Calculated properties

nickel monoaluminide (NiAl) (Pm-3m), under a constant hydrostatic pressure of 4 GPa, in tension along [100], other stresses relaxed, stress and strain counted from the hydrostatic state / r²SCAN (remark: past the first instability in r2SCAN) / interatomic distance for the most elongated Ni–Ni neighbor pair under 55% tensile strain: 4.402 Å / interatomic distance for the most elongated Ni–Ni neighbor pair under 57.5% tensile strain: 4.473 Å / interatomic distance for the most elongated Ni–Ni neighbor pair under 60% tensile strain: 4.544 Å / interatomic distance for the most elongated Ni–Ni neighbor pair under 62.5% tensile strain: 4.615 Å / interatomic distance for the most elongated Ni–Ni neighbor pair under 65% tensile strain: 4.686 Å / interatomic distance for the most elongated Ni–Ni neighbor pair under 67.5% tensile strain: 4.757 Å